LiPdVF6 [P-31c] was studied in r2SCAN meta-GGA, where its largest spin moment on one atom equals 1.730 μB.

Within revPBE, Nb1 O8 Ti3 [C2/m] ([100] axis strained uniaxially by -1.2%) (remark: doubtful: the run may have ended in a false, metastable or unconverged electronic or spin state) is found to have a largest spin moment on one atom of 0.016 μB.

Co5 Hf1 La3 O14 [P1] was studied in r2SCAN meta-GGA, where its largest spin moment on one atom equals 2.940 μB.

FeGaF5 [Cmcm] was studied in PBE+U, where its largest spin moment on one atom equals 3.790 μB.